First-principles data

BaPtTe (space group P6_3/mmc) was studied in rSCAN, where its computed band gap E_g equals 0.00 eV.
Be2Cd2MgTe5 (space group I-4m2) (+1.12% shear strain between [001] and [110]) was studied in r²SCAN0, where its computed band gap E_g equals 3.40 eV.
L12 Pd3Ti (+1.5% biaxial strain in the (111) plane) was studied in r²SCAN, where its computed band gap E_g equals 0.00 eV.
GaPt2SrTi (space group I-4m2) (-1.5% biaxial strain in the (001) plane, other dimensions held) was studied in HSE06, where its computed band gap E_g equals 0.00 eV.
Within LDA, α-C3Mg2 (-2.4% biaxial strain in the (001) plane) is found to have a computed band gap E_g of 1.86 eV.
Within HSE06, K4P2Zn (space group R-3m) is found to have a computed band gap E_g of 1.75 eV.
Within HSE12, MgScTi (space group P3m1) (on the lattice of MgScZr) is found to have a computed band gap E_g of 0.00 eV.
PdPbBr6 (space group R-3m) was studied in GW (G₀W₀@r²SCAN), where its computed band gap E_g equals 1.59 eV.
Cs2PbF6 (space group P-3m1) (at 3 GPa) was studied in LDA, where its computed band gap E_g equals 3.85 eV.
Within PBEsol, ordered Ti0.5Zr0.5Mo2 (space group F-43m) is found to have a computed band gap E_g of 0.00 eV.
HgSe4SiTl2 (space group I-42m) (at 0.5 GPa) was studied in r²SCAN, where its computed band gap E_g equals 1.19 eV.
ClCsHRb (space group R3m) was studied in DD-PBE0+SOC, where its computed band gap E_g equals 6.03 eV.
Within r²SCAN, Al4CuGaO8 (space group R3m) is found to have a computed band gap E_g of 0.84 eV.
Within HSE06, PdAg5 (space group Cmmm) (+0.8% biaxial strain in the (100) plane) is found to have a computed band gap E_g of 0.00 eV.
Ti4GeC2S (space group P-6m2) (on the lattice of Hf4GeC2S) was studied in LDA, where its computed band gap E_g equals 0.00 eV.
Within HSE06, Al2B3P4Sb (space group R3m) is found to have a computed band gap E_g of 1.06 eV.